formula & symmetry & functional & RI (long-wavelength limit) & ε$_∞$ & real part of the complex refractive index at 589 nm & static electronic birefringence & refractive-index anisotropy at 589 nm & photon energy at which the direct absorption coefficient reaches 1 μm⁻¹ [eV] \\
\hline
SnGe$_2$Se$_6$ & C2/c, No. 15 & r2SCAN+rVV10 shifted to the HSE06 gap & 2.74 & 7.52 & 3.22 & 0.160 & 0.178 & 2.11 \\
Ra$_2$PoF$_2$ & I4/mmm, No. 139 & r2SCAN+rVV10 shifted to the HSE06 gap & 2.19 & 4.78 & 2.34 & 0.100 & 0.170 & 2.65 \\